DFT results

| Compound | Symmetry | Theory | Largest spin moment on one atom [μB] |
|---|---|---|---|
| TiCrO3 | R32 | PBE | 2.096 |
| MnNiF4 | Cmmm | revPBE | 4.103 |